DFT results

Task: estimate the PBEsol result for a neutral As monovacancy (V<sub>As</sub>) (site 1 of 4) in rhombohedral In<sub>6</sub>AlAs<sub>4</sub>Sb<sub>3</sub> (R3m) (42-atom cell) (remark: doubtful: it relaxed to a cell whose proportions differ from the given one's by over 8%).
Answer: calculated electronic gap between occupied and empty levels 0.000 eV

Q: What does r2SCAN give for tetragonal NaLiSeO<sub>4</sub> (I-4)?
A: The calculated E<sub>gap</sub> is 4.80 eV.